According to hybrid DFT (HSE06), C on N's site next to a vacancy of N in BN in F-43m (charge +1, spin 1/2, about Cs symmetry, nucleus: B with 3 N at 1.57 Å and 1 C at 1.62 Å, 5.28 Å from the atom with the most spin) (remark: in a test radical the isotropic part was over 25% off the all-electron value) has a smallest-magnitude principal value of the ¹¹B hyperfine tensor of 9.88 MHz, a middle ¹¹B hyperfine tensor eigenvalue (ordered by magnitude) of 10.0 MHz, a largest-magnitude principal value of the ¹¹B hyperfine tensor of 15.3 MHz and a core-polarization correction to the ¹¹B Fermi-contact hyperfine coupling of -1.42 MHz.